Calculated properties

At the r2SCAN level, the (111) surface of NiAlSb (F-43m, #216) (NSP calculation) shows an E_surf of 0.87 J m⁻².
In the lab, GeTeS (α) shows a density of 5.1 g/cm³. According to r2SCAN+rVV10, GeTeS (P-4) has a density ρ of 4.51 g/cc, a formation energy ΔEcp relative to the most competing phases of 32 meV per atom and an E_coh of 3.40 eV atom⁻¹.
At the r2SCAN+rVV10 level, BiCu₂InTe₄ (Pnma, #62) shows a calculated band-gap energy of 0.41 eV.
According to r2SCAN+rVV10, RhNb₂O₇ (Pnma, #62) has an atomic volume of 11.5 Å^3/atom.